{"formula": "initially bare Si(100), with buckled dimers (p(2×2)), then modified (added F: 13.5 per nm²)", "case": "recoil ejection of SiF3 from the surface, kick along the outward normal to the group SiF3 as a whole, which has 1 Si-Si bond to the surface and whose Si lies 1.24 Å below the highest atom, 1.18 nm² cell at 0 K, one trajectory after a recoil of 4.865 eV", "xc": "r2SCAN molecular dynamics", "peak force opposing SiF₃ ejection [eV/Å]": 2.34, "increase in SiF₃ height at maximum force F_max [angstrom]": 0.76, "angle between the SiF₃ velocity and the surface normal at the moment of escape [°]": 41, "E∥ of SiF₃ as it clears the surface [eV]": 0.18, "internal (rotational + vibrational) kinetic energy of the ejected SiF₃ as it comes clear [eV]": 0.16, "Ek(slab) when the SiF₃ gets clear of the surface [eV]": 1.06}